Simulation summary

r²SCAN run on Mn3Pd7(100) surface [C2/m], 6.8 Å thick (remark: not the ground state) finished: N(E) within ~0.2 eV of EF = 0.621 states/eV per atom, degree of spin polarisation around EF = -24.95 %, largest atomic spin magnetic moment = 4.290 μB
PBEsol run on CsRbV2N4 [F-43m] finished: cell volume per atom = 17.5 Å^3/atom
optB88-vdW run on ZrTi6N7 [I4/mmm], C dopant on a N site (CN) (site 1 of 4), C doping level: 7.14% finished: N(E) within ~0.4 eV of EF = 0.417 states/eV per atom
r2SCAN+rVV10 run on SrCuW2O8 [P-1] finished: largest atomic spin magnetic moment = 0.683 μB
r²SCAN run on CuAl2Se3I [Cm] finished: shortest interatomic distance d_min = 2.391 Å
r2SCAN+SOC run on Mg2Hf2Ti [I4/mmm], Li dopant on a Mg site (LiMg), 1 out of 10 finished: N(E) within ~0.4 eV of EF = 0.764 states/eV per atom
BLYP run on Mg4La5Al [P4/mmm] finished: computed band gap = 0.00 eV
optB88-vdW run on NaBaNb2O6 [P4/mmm], Sr substituting for Ba, 25% Sr finished: N(E) within ~0.4 eV of EF = 0.183 states/eV per atom